Computed values

compound, symmetry, system, method, remark, result
Nb2Ru3Co, R-3m, -, MACE-MPA-0 (machine-learned potential), -, shear modulus (Hill average) 51.74 GPa; Young's modulus (Hill average) 144.6 GPa; elastic constant C11 325.4 GPa; elastic constant C12 217.3 GPa; elastic constant C13 181.7 GPa; elastic constant C33 306.8 GPa
HfZrSnTe6, P3m1, +0.8% biaxial strain in the (11-20) plane, HSE06, -, calculated band gap 0.0 eV
Si6CSn4Ge, P1, at 2 GPa, r2SCAN, -, lattice constant a 5.587 Å; lattice constant b 6.836 Å; lattice constant c 7.955 Å; density 4.592 g/cm³; mean distance to the nearest neighbour 2.263 Å; shortest distance from Si to its first shell of neighbours 1.952 Å
Au5Bi, P2/m, -, HSE12, doubtful: it relaxed to a cell whose proportions differ from the given one's by over 8%, calculated band gap 0.0 eV